1. Mg2SnSe3 in Immm: MACE-MPA-0+D3(BJ) (machine-learned potential) K0 61 GPa
2. defect chalcopyrite ZnGa2S4, +0.5% [100] uniaxial strain: GGA-PBEsol hole effective mass (harmonic mean over directions) 0.437 mₑ, strain energy 0.053 meV/atom, uniaxial stress σ (positive in tension) 0.246 GPa